As3 O14 P1 Si2 (P1) | RPBE | me*: 0.50 m_0
Ag7 Li1 (Fm-3m), shear strain of +3% between the [001] and [110] directions | GGA-PBE (remark: doubtful: the k-mesh, or the interpolation on it, may be too coarse) | density of states N(E) averaged over approximately EF ± 0.2 eV: 0.285 states/eV per atom
FeSi-type RuSi | GGA-PBEsol (remark: doubtful: it includes the strain energy of another functional's geometry) | ΔHf: -0.69 eV per atom; vs experimental value: RuSi (phase not stated): formation enthalpy -84.5 kJ/mol, or -0.438 eV/atom (298 K)
MgHgSeTe (R3m), -3% uniaxial strain along [1-100] | MACE-MPA-0 (machine-learned potential) | lowest optical phonon frequency at Γ (imaginary shown as negative): 36.32 cm^-1
EuOs4B4 (P42/n) | PBE+U | V/N: 13.0 A^3/atom
Bi1 Pb1 (P4/mmm), -3% isotropic strain within the (110) plane | GGA-PBE | mass per unit volume: 10.77 g/cm3
C5 Hf2 Nb3 (R-3m) | GGA-PBEsol | ΔHf: -0.82 eV per atom
In6Ga2Se5S3 (P3m1), -3% uniaxial strain along [1-100] | PBE+D3(BJ) | harmonic mean of the directional hole effective masses: 0.227 m_0 | ΔE vs. the undeformed cell: 4.947 meV atom⁻¹ | σ (uniaxial, tension positive): -1.934 GPa